{"compound": "ZnC5PO3NH6Cl2", "space_group": "P2_1/c", "method": "r²SCAN+D4", "B0 [GPa]": 15}
{"compound": "Cu4Ni2P6Sr3", "space_group": "I4/mmm", "method": "r²SCAN", "B0 [GPa]": 76}